DFT results

γ′-Cu₃Al, (010) plane strained biaxially by +0.5% by PBEsol → electronic density of states near the Fermi level (within about 0.2 eV) 0.328 states/eV per atom
PdCo₃ [P6̄m2, hexagonal] by PBEsol → electronic density of states near the Fermi level (within about 0.2 eV) 1.045 states/eV per atom, ⟨vF⟩ 2.937 10⁵ m/s, spin polarisation near the Fermi level -68.64 %, largest local magnetic moment (spin contribution) 1.823 Bohr magnetons
NiAs-type titanium monosulfide by r2SCAN → electronic density of states near the Fermi level (within about 0.2 eV) 0.624 states/eV per atom, ⟨vF⟩ 2.713 10⁵ m/s
ZrTa2Si6 [C222], -0.8% biaxial strain in the (010) plane by PBE → electronic density of states near the Fermi level (within about 0.2 eV) 0.223 states/eV per atom, E(ε) − E(0) 2.693 meV per atom, mean in-plane normal stress in the tension-positive convention -3.551 GPa
NbAl₂ [Fm3̄m, cubic] by PBEsol → electronic density of states near the Fermi level (within about 0.2 eV) 1.102 states/eV per atom, ⟨vF⟩ 3.774 10⁵ m/s
hcp yttrium [P6₃/mmc, hexagonal] by TPSS → electronic density of states near the Fermi level (within about 0.2 eV) 1.950 states/eV per atom, ⟨vF⟩ 2.670 10⁵ m/s
NbWMoS₆, two-dimensional crystal by PBE → electronic density of states near the Fermi level (within about 0.2 eV) 0.355 states/eV per atom
MgN2 [I4/mmm] by r2SCAN → electronic density of states near the Fermi level (within about 0.2 eV) 0.486 states/eV per atom, ⟨vF⟩ 4.457 10⁵ m/s
Hf₂SeTe₃ [P3m1, trigonal], cell parameters taken from Mo₂SeTe₃ by r2SCAN+rVV10 → electronic density of states near the Fermi level (within about 0.2 eV) 0.757 states/eV per atom
double perovskite Ba₂ZnOsO₆ by PBEsol → electronic density of states near the Fermi level (within about 0.2 eV) 0.486 states/eV per atom, spin polarisation near the Fermi level 86.35 %, largest local magnetic moment (spin contribution) 1.251 Bohr magnetons
Sn₅Si₃ [P1, triclinic], (001) plane strained biaxially by -2.4% by LDA → electronic density of states near the Fermi level (within about 0.2 eV) 0.231 states/eV per atom, E(ε) − E(0) 10.18 meV per atom, mean in-plane normal stress in the tension-positive convention -1.848 GPa
LiAg₃ [I4/mmm, tetragonal], (001) plane strained biaxially by +0.5% by revPBE+D3(BJ) → electronic density of states near the Fermi level (within about 0.2 eV) 0.289 states/eV per atom, ⟨vF⟩ 10.87 10⁵ m/s
Fe₂RuNi [P2/m, monoclinic], cell parameters taken from Fe₂CoNi by PBEsol → electronic density of states near the Fermi level (within about 0.2 eV) 1.414 states/eV per atom, ⟨vF⟩ 2.542 10⁵ m/s, largest local magnetic moment (spin contribution) 1.903 Bohr magnetons
NbWSe₄ [Cmmm, orthorhombic] by PBE → electronic density of states near the Fermi level (within about 0.2 eV) 0.740 states/eV per atom
Nb₂S₅ [P2/m, monoclinic], at 3 gigapascals by rev-vdW-DF2 → electronic density of states near the Fermi level (within about 0.2 eV) 0.591 states/eV per atom
GaAlNSb [R3m, rhombohedral], at 2 gigapascals by PBE+D4 (remark: doubtful: the k-mesh, or the interpolation on it, may be too coarse) → electronic density of states near the Fermi level (within about 0.2 eV) 0.234 states/eV per atom, ⟨vF⟩ 9.360 10⁵ m/s
Ge₃C [C2/m, monoclinic] by PBE → electronic density of states near the Fermi level (within about 0.2 eV) 0.075 states/eV per atom
NaMoO₃ [Pm3̄m, cubic] by PBE (remark: doubtful) → electronic density of states near the Fermi level (within about 0.2 eV) 0.219 states/eV per atom
LuHg [Pm-3m], on the lattice of LaHg by RPBE → electronic density of states near the Fermi level (within about 0.2 eV) 0.753 states/eV per atom, ⟨vF⟩ 5.569 10⁵ m/s
SbNbP₂Br₂ [P6̄m2, hexagonal] by LDA → electronic density of states near the Fermi level (within about 0.2 eV) 0.557 states/eV per atom
hexagonal nickel selenide by r2SCAN → electronic density of states near the Fermi level (within about 0.2 eV) 0.637 states/eV per atom, ⟨vF⟩ 4.090 10⁵ m/s
NaAuCl₂ [Amm2, orthorhombic], at 3 gigapascals by PBE → electronic density of states near the Fermi level (within about 0.2 eV) 0.073 states/eV per atom
AuGaAl [F4̄3m, cubic], +4.5% biaxial strain in (001), no Poisson relaxation by PBE → electronic density of states near the Fermi level (within about 0.2 eV) 0.331 states/eV per atom, ⟨vF⟩ 10.11 10⁵ m/s
InTaSe₄ [P2/m, monoclinic] by PBEsol → electronic density of states near the Fermi level (within about 0.2 eV) 0.258 states/eV per atom
Ti₃PdSi₄ [Pm, monoclinic], (001) plane strained biaxially by +1% by r2SCAN → electronic density of states near the Fermi level (within about 0.2 eV) 0.598 states/eV per atom, E(ε) − E(0) 1.568 meV per atom, mean in-plane normal stress in the tension-positive convention 1.868 GPa
YScTi2O6 [P-3m1], on the lattice of YScAl2O6 by PBEsol → electronic density of states near the Fermi level (within about 0.2 eV) 0.450 states/eV per atom, spin polarisation near the Fermi level 41.07 %, largest local magnetic moment (spin contribution) 0.320 Bohr magnetons
RuNiGe₂ [P2₁, monoclinic], (010) plane strained biaxially by -1.5% by AM05 (remark: doubtful) → electronic density of states near the Fermi level (within about 0.2 eV) 0.196 states/eV per atom
CdGeNBi [P3m1, trigonal] by LAK → electronic density of states near the Fermi level (within about 0.2 eV) 0.107 states/eV per atom
Cs₂CuF₆ [Fm3̄m, cubic], -4.5% biaxial strain in (001), no Poisson relaxation by PW91 → electronic density of states near the Fermi level (within about 0.2 eV) 0.565 states/eV per atom, spin polarisation near the Fermi level 99.80 %, largest local magnetic moment (spin contribution) 0.447 Bohr magnetons, E(ε) − E(0) 10.84 meV per atom, mean in-plane normal stress in the tension-positive convention -2.287 GPa
Pb₂TiNbO₆ [P4/mmm, tetragonal] by PBE → electronic density of states near the Fermi level (within about 0.2 eV) 0.243 states/eV per atom, largest local magnetic moment (spin contribution) 0.001 Bohr magnetons, spin polarisation near the Fermi level 2.62 %
AuAg3In3Ga [Amm2], -3% biaxial strain in the (010) plane by rSCAN → electronic density of states near the Fermi level (within about 0.2 eV) 0.334 states/eV per atom
LuNi₂B₂C (lutetium nickel borocarbide) [I4/mmm, tetragonal], (110) plane strained biaxially by +1% by r2SCAN → electronic density of states near the Fermi level (within about 0.2 eV) 0.479 states/eV per atom, E(ε) − E(0) 2.543 meV per atom, mean in-plane normal stress in the tension-positive convention 4.153 GPa